First-principles data

Crystal, Symmetry, Case, Functional, Remark, Result
Cd1 Ti2, I4/mmm, -, DFT (r2SCAN), doubtful, average vF 2.515 10⁵ m/s
Bi1 Ca1 Tl1, F4̄3m, -, DFT (LDA), -, average vF 6.082 10⁵ m/s
B2 AuZn, -, -, DFT-PBEsol, doubtful, average vF 15.12 10⁵ m/s
InNaSe, P4/mmm, -, DFT-PBE, -, average vF 6.474 10⁵ m/s
L12 PdAu₃, Pm3̄m, -, DFT (r2SCAN), -, average vF 8.895 10⁵ m/s
L12 SiNi₃, -, keeping the PtNi₃ lattice, DFT-PBEsol, -, average vF 1.542 10⁵ m/s; largest on-site spin moment 0.000 μ_B; direction-averaged Drude plasma frequency 1.635 eV; ρ × λ (directional average) 27.29 10⁻¹⁶ Ω m²
CrB-type calcium monosilicide, -, pressurized to 8 GPa, DFT (r2SCAN), doubtful, average vF 3.675 10⁵ m/s
Nb2CN, P4/mmm, +0.75% shear strain between [110] and [001], DFT-PBE, -, average vF 7.751 10⁵ m/s; energy difference ΔE with respect to the unstrained lattice 0.264 meV/atom; σ_shear 1.013 GPa
Se1 Te1 Zr1, R3m, -, DFT (LDA), -, average vF 2.267 10⁵ m/s
Hf1 Re1 Ta1 Zn1, F4̄3m, -, DFT (r2SCAN), -, average vF 3.327 10⁵ m/s
hexagonal close-packed titanium, -, -, revPBE, doubtful, average vF 2.506 10⁵ m/s
Ga1 Ge1, P6₃mc, keeping the SnGe lattice, MS2, doubtful, average vF 4.418 10⁵ m/s